First-principles data

| Compound | Space group | Theory | Remark | Energy of mixing from NbO2 and WO2 in the R3m structure [meV/atom] |
|---|---|---|---|---|
| NbWO4 (niobium tungsten oxide) | Pm | rVV10 | doubtful: the cell and its end members may not have kept one structure | -6.139 |